1. amorphous Nb2O5, one triplet O2 molecule, at one cell's bottleneck, in a ring of 6 Nb and 6 O atoms, centred 2.33 Å from the nearest atom of the undisturbed glass, closest contact O to O 2.57 Å, at the transition state: r2SCAN+rVV10 (remark: a learned potential made the glass; bonds of the glass change; the search can miss sites where the gas takes an electron or reacts) highest harmonic frequency from the guest-only partial Hessian 1590 1/cm, guest harm. vib. freq. (2nd highest, glass fixed) 230 1/cm, guest harm. vib. freq. (3rd highest, glass fixed) 200 1/cm, guest harm. vib. freq. (4th highest, glass fixed) 190 1/cm, guest harm. vib. freq. (5th highest, glass fixed) 120 1/cm
2. CaMgSi2O6 in non-crystalline form, one H2O molecule, at one cell's bottleneck, in a ring of 3 Ca, 1 Mg, 2 Si and 6 O atoms, centred 1.14 Å from the nearest atom of the undisturbed glass, closest contact H to O 1.37 Å, at the transition state: r2SCAN+rVV10 (remark: a learned potential made the glass; bonds of the glass change; for the intact gas, which may also react with the glass; a lower path may be missing) guest harm. vib. freq. (7th highest, glass fixed) 420 1/cm, guest harm. vib. freq. (8th highest, glass fixed) 300 1/cm
3. GeO2 in non-crystalline form, one HF molecule, at one cell's bottleneck, in a ring of 11 Ge and 11 O atoms, centred 2.02 Å from the nearest atom of the undisturbed glass, closest contact H to O 1.41 Å, at the transition state: r2SCAN+rVV10 (remark: a learned potential made the glass) highest harmonic frequency from the guest-only partial Hessian 2420 1/cm, guest harm. vib. freq. (2nd highest, glass fixed) 1180 1/cm, guest harm. vib. freq. (3rd highest, glass fixed) 860 1/cm, guest harm. vib. freq. (4th highest, glass fixed) 420 1/cm, guest harm. vib. freq. (5th highest, glass fixed) 330 1/cm
4. Y2O3 in non-crystalline form, one He atom, at one cell's lowest site, centred 2.35 Å from the nearest atom of the undisturbed glass, closest contact He to Y 2.45 Å, at rest: r2SCAN+rVV10 (remark: a learned potential made the glass) highest harmonic frequency from the guest-only partial Hessian 370 1/cm, guest harm. vib. freq. (2nd highest, glass fixed) 270 1/cm, guest harm. vib. freq. (3rd highest, glass fixed) 220 1/cm
5. Al3O3N in non-crystalline form, one Ne atom, at one cell's lowest site, centred 2.51 Å from the nearest atom of the undisturbed glass, closest contact Ne to O 2.61 Å, at rest: r2SCAN+rVV10 (remark: a learned potential made the glass) highest harmonic frequency from the guest-only partial Hessian 210 1/cm, guest harm. vib. freq. (2nd highest, glass fixed) 150 1/cm, guest harm. vib. freq. (3rd highest, glass fixed) 100 1/cm
6. bond-switching model of amorphous SiO2 at normal density, one Cl2 molecule, at one cell's lowest site, centred 3.42 Å from the nearest atom of the undisturbed glass, closest contact Cl to O 3.04 Å, at rest: r2SCAN+rVV10 (remark: the glass is a bond-switching model) highest harmonic frequency from the guest-only partial Hessian 540 1/cm, guest harm. vib. freq. (2nd highest, glass fixed) 80 1/cm, guest harm. vib. freq. (3rd highest, glass fixed) 60 1/cm, guest harm. vib. freq. (4th highest, glass fixed) 40 1/cm, guest harm. vib. freq. (5th highest, glass fixed) 40 1/cm, guest harm. vib. freq. (6th highest, glass fixed) 20 1/cm
7. amorphous GeSe, one H2O molecule, at one cell's lowest site, centred 3.1 Å from the nearest atom of the undisturbed glass, closest contact O to Ge 3.01 Å, at rest: r2SCAN+rVV10 (remark: a learned potential made the glass) guest harm. vib. freq. (7th highest, glass fixed) 110 1/cm, guest harm. vib. freq. (8th highest, glass fixed) 80 1/cm, guest harm. vib. freq. (9th highest, glass fixed) 80 1/cm
8. InGaZnO4 in non-crystalline form, one N2 molecule, at one cell's lowest site, centred 2.47 Å from the nearest atom of the undisturbed glass, closest contact N to Zn 2.47 Å, at rest: r2SCAN+rVV10 (remark: a learned potential made the glass) highest harmonic frequency from the guest-only partial Hessian 2430 1/cm, guest harm. vib. freq. (2nd highest, glass fixed) 280 1/cm, guest harm. vib. freq. (3rd highest, glass fixed) 230 1/cm, guest harm. vib. freq. (4th highest, glass fixed) 190 1/cm, guest harm. vib. freq. (5th highest, glass fixed) 160 1/cm, guest harm. vib. freq. (6th highest, glass fixed) 130 1/cm
9. Si44N62H26 model of a-SiN:H with 20% hydrogen content, one N2 molecule, at one cell's bottleneck, in a ring of 10 Si and 10 N atoms, centred 1.68 Å from the nearest atom of the undisturbed glass, closest contact N to H 2.06 Å, at the transition state: r2SCAN+rVV10 (remark: the glass is a bond-switching model; for the intact gas, which may also react with the glass) highest harmonic frequency from the guest-only partial Hessian 2440 1/cm, guest harm. vib. freq. (2nd highest, glass fixed) 310 1/cm, guest harm. vib. freq. (3rd highest, glass fixed) 250 1/cm, guest harm. vib. freq. (4th highest, glass fixed) 220 1/cm, guest harm. vib. freq. (5th highest, glass fixed) 170 1/cm
10. amorphous La2Si2O7, one Ne atom, at one cell's lowest site, centred 2.68 Å from the nearest atom of the undisturbed glass, closest contact Ne to O 2.73 Å, at rest: r2SCAN+rVV10 (remark: a learned potential made the glass) highest harmonic frequency from the guest-only partial Hessian 150 1/cm, guest harm. vib. freq. (2nd highest, glass fixed) 110 1/cm, guest harm. vib. freq. (3rd highest, glass fixed) 50 1/cm
11. Si30B8O72 glass (a borosilicate with cation ratio B:Si = 4:15), one NH3 molecule, at one cell's bottleneck, in a ring of 7 Si and 7 O atoms, centred 1.85 Å from the nearest atom of the undisturbed glass, closest contact H to O 2.01 Å, at the transition state: r2SCAN+rVV10 (remark: the glass is a bond-switching model; a lower path may be missing) guest harm. vib. freq. (7th highest, glass fixed) 600 1/cm, guest harm. vib. freq. (8th highest, glass fixed) 450 1/cm, guest harm. vib. freq. (9th highest, glass fixed) 320 1/cm, guest harm. vib. freq. (10th highest, glass fixed) 300 1/cm, guest harm. vib. freq. (11th highest, glass fixed) 180 1/cm
12. As2Se3 in non-crystalline form, one CH4 molecule, at one cell's bottleneck, centred 2.43 Å from the nearest atom of the undisturbed glass, closest contact H to Se 2.44 Å, at the transition state: r2SCAN+rVV10 (remark: a learned potential made the glass; a lower path may be missing) guest harm. vib. freq. (7th highest, glass fixed) 1310 1/cm, guest harm. vib. freq. (8th highest, glass fixed) 1290 1/cm, guest harm. vib. freq. (9th highest, glass fixed) 1280 1/cm, guest harm. vib. freq. (10th highest, glass fixed) 400 1/cm, guest harm. vib. freq. (11th highest, glass fixed) 290 1/cm, guest harm. vib. freq. (12th highest, glass fixed) 250 1/cm